1. ordered GaSe0.25S0.75, sheet, +1.6% uniaxial strain in its plane, at right angles to a shortest lattice vector, other dimensions held: r²SCAN (remark: doubtful) hole effective mass m_h* harmonically averaged over directions 3.902 m0
2. ordered GaP0.2As0.8 (R3m), +0.5% biaxial strain in the (0001) plane: r²SCAN hole effective mass m_h* harmonically averaged over directions 0.138 m0, energy relative to the unstrained structure 0.566 meV per atom, average of the two in-plane principal stresses (tension taken as positive) 0.861 GPa
3. W2MoO9 (Cmmm), +1.6% uniaxial strain along [001]: GGA-PBE (remark: doubtful: the gap is so narrow that the bands may be inverted) hole effective mass m_h* harmonically averaged over directions 1.961 m0
4. TaNbO5 (Pmc21), -3% uniaxial strain along [100]: GGA-PBEsol hole effective mass m_h* harmonically averaged over directions 1.643 m0, energy relative to the unstrained structure 11.48 meV per atom, axial stress under uniaxial loading (tensile positive) -9.203 GPa
5. cubic LAO, +2% biaxial strain in the (111) plane, other dimensions held: r²SCAN (remark: doubtful) hole effective mass m_h* harmonically averaged over directions 0.937 m0
6. cubic perovskite BTO: GGA-PBE (remark: doubtful) hole effective mass m_h* harmonically averaged over directions 1.186 m0
7. B2 cesium hydride, +2.25% shear strain between [110] and [001]: revPBE hole effective mass m_h* harmonically averaged over directions 0.538 m0
8. BSbO4 (I-4): GGA-PBEsol (remark: doubtful) hole effective mass m_h* harmonically averaged over directions 3.204 m0